* non-crystalline HfO2 with 6.7 surface OH groups per square nanometer, inhibitor layer of FC6H4NH2 (bound by FC6H4NH2 + OH* → C6H5NF* + H2O), surface cell area 1.19 nm²: optB88-vdW//r2SCAN+rVV10 (remark: r2SCAN+rVV10 missed its lab check on layers' densities and losses; one patch of a glass that a learned potential made) ΔE_rxn per added molecule, 0 → 0.8 nm⁻² 0.24 eV
* Si0.5Ge0.5(100) with Si–Ge dimers each carrying OH on the Si and H on the Ge, the OH alternating sides along the row, reaction Ge-H* + Ru(EtCp)2 → Ge-Ru(EtCp)* + EtCpH (Ru(EtCp)2 = bis(ethylcyclopentadienyl)ruthenium) at a full inhibitor layer of (dimethylamino)trimethylsilane (bound by SiMe3(NMe2) + H* → SiC3H9* + C2H7N; 3.3 per nm²), lateral cell area 1.22 nm², under 10 Pa of gas: transition-state theory on rev-vdW-DF2//r2SCAN+rVV10 (remark: not checked against measurements; a structure isn't fully relaxed; from a constrained structure, not a true saddle; one random arrangement of the alloy; with estimated vibrations) activation energy of the reaction from the adsorbed state, from the local Arrhenius slope at 250 °C 6.56 eV, log10[k(250 °C)/s⁻¹] for the adsorbed precursor state reacting -49.7, log10 of the reaction probability at 250 °C -64.3
* bare copper(100), bis(ethylcyclopentadienyl)ruthenium adsorbed on a full inhibitor layer of butanethiol (bound by BuSH → C4H9S* + ½ H2; 5.9 per nm²), less one molecule per cell,, surface cell area 1.01 nm²: transition-state theory on rev-vdW-DF2//r2SCAN+rVV10 (remark: not checked against measurements; crowded by its periodic images; the reference layer relaxed to a lower form; with estimated vibrations) 150 °C rate constant for desorption as the intact molecule, as log10(k/s⁻¹) 12.0
* bare ruthenium(0001), tris(tert-butoxy)(hydroxy)silane adsorbed on a full inhibitor layer of aniline (bound by aniline → C6H6N* + ½ H2; 1.9 per nm²), less one molecule per cell,, surface cell area 1.57 nm²: transition-state theory on optB88-vdW//r2SCAN+rVV10 (remark: not checked against measurements; with estimated vibrations) kB T² d ln k_des/dT for molecular desorption at 250 °C 1.99 eV, 150 °C rate constant for desorption as the intact molecule, as log10(k/s⁻¹) -4.5, 250 °C rate constant for desorption as the intact molecule, as log10(k/s⁻¹) 0.1, 350 °C rate constant for desorption as the intact molecule, as log10(k/s⁻¹) 3.1
* hydroxylated ZrO2(-111) in the monoclinic phase, with 4.5 bridging OH/nm², reaction [C4H9S]* + Zr(NMe2)4 → NMe2* + [C4H9S]Zr(NMe2)3 (Zr(NMe2)4 = tetrakis(dimethylamido)zirconium) at a full inhibitor layer of butanethiol (bound by BuSH + OH* → C4H9S* + H2O; 3.0 per nm²), lateral cell area 1.33 nm², under 10 Pa of gas: transition-state theory on r2SCAN+rVV10 (remark: not checked against measurements; no saddle was found; the adsorbed product is only the whole precursor, with a bridging ligand; the products lie above the transition state; with estimated vibrations) log₁₀ of the net reaction rate per surface site (s⁻¹) at 150 °C, side reactions ignored -4.8, log₁₀ of the net reaction rate per surface site (s⁻¹) at 250 °C, side reactions ignored -3.2, log₁₀ of the net reaction rate per surface site (s⁻¹) at 350 °C, side reactions ignored -2.1
* TiN(111), with a full layer of NH in the places of the next N, reaction N-H* + HfCp(NMe2)3 → N-Hf(C5H5)(NMe2)2* + HNMe2 (HfCp(NMe2)3 = (cyclopentadienyl)tris(dimethylamido)hafnium), 0.93 nm² cell: r2SCAN+rVV10 product-state length of the newly formed Hf–N bond 2.08 Å
* bare tungsten(110), MoCl5 adsorbed on a full inhibitor layer of butanethiol (bound by BuSH → C4H9S* + ½ H2; 6.1 per nm²), less one molecule per cell,, surface cell area 1.48 nm²: transition-state theory on rev-vdW-DF2//r2SCAN+rVV10 (remark: not checked against measurements; it binds more strongly between the inhibitors; the adsorbed precursor is ionized, so this holds only at about one per cell; the reference layer relaxed to a lower form; with estimated vibrations) kB T² d ln k_des/dT for molecular desorption at 400 °C 1.61 eV, 250 °C rate constant for desorption as the intact molecule, as log10(k/s⁻¹) 1.3, 400 °C rate constant for desorption as the intact molecule, as log10(k/s⁻¹) 4.8, 550 °C rate constant for desorption as the intact molecule, as log10(k/s⁻¹) 7.0
* non-crystalline SiO2 with 4.1 surface OH groups per square nanometer, HfCl4 adsorbed on a full inhibitor layer of phenylphosphonic acid (bound by PhPO3H2 + OH* → PC6H6O3* + H2O; 3.4 per nm²), less one molecule per cell,, lateral cell area 1.45 nm², under 10 Pa of gas: transition-state theory on ωB97M-V//r2SCAN+rVV10 (remark: not checked against measurements; one patch of a glass that a learned potential made; the slab has a lower form; with estimated vibrations) log10 θeq of the intact molecule at 250 °C, neglecting reactions 0.0